| compound | symmetry | method | remark | hole mass (harmonic mean over directions) [m_e] |
|---|---|---|---|---|
| LaYCu₂O₄ | No. 164 | r2SCAN meta-GGA | doubtful | 2.967 |